First-principles data

LDA gives iron at the indium position (FeIn) (site 5 of 5) in rhombohedral In5As4Sb (R3m) (6.67% Fe-doped) (remark: doubtful: the moment doesn't fit the electron count, so bands are partly filled on this k-mesh) a total spin magnetic moment of the cell of 4.309 μB and a largest on-site spin moment of 3.196 μB.
PBEsol predicts that tin at the antimony position (SnSb) in trigonal K2Sb2Al2O7 (P-3m1) (sublattice concentration 1/4) has a total spin magnetic moment of the cell of 1 μB and a largest on-site spin moment of 0.280 μB.